Ge2OF2 [C2/m], (001) in-plane biaxial strain of -1.5%; vdW-DF-cx; strain energy E_s: 0.686 meV/atom; direction-averaged in-plane stress σ_ip (positive for tension): -0.484 GPa
Nb2VN3 [P-6m2], pressure: 8 GPa; DFT-LDA; average volume per atom: 9.6 Å3/atom
HfSnSi2O8 [I-4]; HSE06@PBE; calculated energy gap: 4.86 eV
Y2O2Se [P-3m1], under uniaxial strain of -1% in the [0001] direction; DFT (PBEsol); average volume per atom: 16.7 Å3/atom
SrCa2F6 [P-3m1], (0001) in-plane biaxial strain of -1.2%; PBE+D3(BJ); calculated energy gap: 7.22 eV
KLaZrTiO6 [I-4], (001) in-plane biaxial strain of -1.5%; r2SCAN meta-GGA; calculated minimum direct band gap: 3.222 eV
ordered W0.5Mo0.5N [Pmma], under uniaxial strain of +1% in the [010] direction; SevenNet-l3i5 (machine-learned potential); strain energy E_s: 1.049 meV/atom; uniaxial stress (tension positive): 3.217 GPa
paraelectric LiNbO3, (11-20) in-plane biaxial strain of -1%; PET-OMAD-S (machine-learned potential); strain energy E_s: 2.013 meV/atom; direction-averaged in-plane stress σ_ip (positive for tension): -3.083 GPa
TaMoO4, ultrathin sheet, in-plane strain: +0.75%, biaxial; r2SCAN meta-GGA; N(E) within ~0.2 eV of E_F: 0.273 states/eV per atom
TaW3Se8 [Pmm2], (010) in-plane biaxial strain of +1.5%; GFN1-xTB (tight binding); average volume per atom: 19.0 Å3/atom
GaAl2BSb4 [P3m1]; vdW-DF2; N(E) within ~0.2 eV of E_F: 0.037 states/eV per atom
Mo3ReS5Se3 [P3m1], +2.4% uniaxial strain along [11-20], other dimensions held; optB88-vdW; calculated energy gap: 0.00 eV
Li4Cl3Br [Cmmm]; vdW-DF2; lowest zone-centre optic mode frequency (negative when imaginary): 81.62 1/cm
La2NiGaSb4 [P-4m2]; r2SCAN meta-GGA; N(E) within ~0.2 eV of E_F: 0.356 states/eV per atom
Cu2InAlO4 [P-3m1]; r²SCAN+D3(BJ) (remark: doubtful); direction-averaged hole mass m_h (harmonic mean): 3.367 m_e
4H-GeC, (0001) in-plane biaxial strain of -2%; MACE-MPA-0 (machine-learned potential); lowest zone-centre optic mode frequency (negative when imaginary): 103.7 1/cm
RbClF2 [R-3m]; PET-MAD-S 1.6 (machine-learned potential); G_Hill: 12.53 GPa; Young's modulus (Voigt–Reuss–Hill average): 32.23 GPa; c11: 33.92 GPa; c12: 16.07 GPa; c13: 16.20 GPa; c33: 72.26 GPa
ordered Cd0.5Zn0.5O [R3m], (0001) in-plane biaxial strain of +0.5%; DFT (PBEsol); out-of-plane strain normal to (0001): -0.449 %
K4SbNbO6 [P3]; r2SCAN meta-GGA; average volume per atom: 17.3 Å3/atom
TiTa8AlC6 [P-6m2]; MACE-MPA-0 (machine-learned potential); average volume per atom: 12.9 Å3/atom
ordered Mg0.5Zn0.5O [R3m], under uniaxial strain of +2.4% in the [11-20] direction; DFT-LDA; average volume per atom: 11.7 Å3/atom
TiZrS4 [P3m1], -1.5% uniaxial strain along [11-20]; PBE+D3(BJ); calculated minimum direct band gap: 0.399 eV
PbSi3C3Sn [P3m1], +1.5% uniaxial strain along [11-20]; rev-vdW-DF2; uniaxial stress (tension positive): 2.903 GPa
PtNi3Si8 [R-3m]; MACE-MPA-0 (machine-learned potential); c44: 36.25 GPa; VRH Poisson's ratio: 0.391; longitudinal wave velocity of the polycrystalline aggregate: 5.861 km s⁻¹; polycrystalline transverse sound velocity: 2.483 km s⁻¹; θ_D^el: 344.9 K